- free-electron attachment to gas-phase Sn(OH) producing the atomic tin anion and neutral OH: ωB97M-V//ωB97X-D3(BJ) (remark: not checked against measurements) 0 K thermochemical threshold energy 2.60 eV